First-principles data

Ti$_{2}$V$_{3}$Fe (space group R$\bar{3}$m)
functional: DFT-PBEsol
elastic constant C$_{33}$: 273.9 GPa
elastic constant C$_{44}$: 71.79 GPa
VRH Poisson's ratio: 0.345

Ba$_{4}$Zn$_{4}$N (space group I4/mmm)
functional: OFR2
N(E) within ~0.4 eV of E$_{F}$: 0.726 states/eV per atom

TiMo$_{3}$S$_{5}$Se$_{3}$ (space group Cm)
functional: r2SCAN+D3(BJ)
lattice parameter along the a axis: 25.41 Å
lattice parameter b: 3.248 Å
unit cell dimension c: 5.667 Å

C40 VSi2 (space group P6422)
functional: PET-OMat-S (machine-learned potential)
E$_{form}$: -0.48 eV/atom
experiment: formation enthalpy -125.52 kJ/mol (298 K)

Pb$_{4}$SnSe$_{2}$Te$_{3}$ (space group Imm2), (010) facet, 6.3 Å film
functional: DFT-HSE06
CBM depth below vacuum: 3.08 eV

CaMg$_{6}$Zn$_{6}$ (space group P6/mmm), (10$\bar{1}$1) facet, 4.2 Å film
functional: r2SCAN+D3(BJ)-ATM
surface energy σ: 1.05 J m-2

Fe$_{2}$Pd$_{8}$Ag, film with its surfaces parallel to the (100) planes, about 13 Å thick (on the ordered crystal's own axes), with Ru for the outermost Fe
functional: DFT-HSE06
calculated band-gap energy: 0.00 eV

Au$_{2}$CuSn$_{4}$ (space group C2/m), (001) facet, 5.9 Å film
functional: DFT-PBEsol
surface energy σ: 0.55 J m-2

TiV2, (10-10) film, about 13 Å thick
functional: DFT-HSE06
N(E) within ~0.2 eV of E$_{F}$: 1.101 states/eV per atom

CaLaAgTe$_{3}$ (space group P2$_{1}$/m), (110) facet, 7.7 Å film
functional: HSE12s
remark: doubtful: it includes the strain energy of another functional's geometry
surface energy σ: 0.50 J m-2

TiMo (space group Pmmn), (010) surface, 4.4 Å film
functional: DFT-HSE06
N(E) within ~0.2 eV of E$_{F}$: 0.628 states/eV per atom

AgNiO2 (space group C2/c), (001) surface, 5.0 Å film
functional: DFT-HSE06
remark: doubtful: it includes the strain energy of another functional's geometry
surface energy σ: 0.38 J m-2